Computed values

Task: estimate the PET-OMAD-S (machine-learned potential) result for orthorhombic Y₂Sc₄AlN₇ [Imm2, No. 44] (uniaxial strain ∥ [100]: +1%).
Answer: energy relative to the unstrained cell 1.276 meV/atom and uniaxial stress, positive in tension 3.463 GPa

Q: What does DFT-PBE give for cubic Sm₂NiSe₄ [Fd3̄m, No. 227]?
A: The lattice constant a is 11.55 Å.